RPBE gives HgZnSn2Sb4 in I-4 (face: (1 1 0)) (remark: on (110)) a zero-charge potential calculated with the RPBE functional of -0.50 V and a Cdl (RPBE) of 9.9 μF/cm².
RPBE gives Pt6Si5 in P2_1/m (face: (0 0 1)) (remark: on (001)) a zero-charge potential calculated with the RPBE functional of 0.22 V and a Cdl (RPBE) of 15.4 μF/cm².
RPBE gives PdGeSb in Pbca (face: (0 1 0)) (remark: on (010)) a zero-charge potential calculated with the RPBE functional of -0.36 V and a Cdl (RPBE) of 15.3 μF/cm².
RPBE predicts that Ru2Sn3 in I-42m (face: (0 0 1)) (remark: on (001)) has a zero-charge potential calculated with the RPBE functional of -0.70 V and a Cdl (RPBE) of 21.3 μF/cm².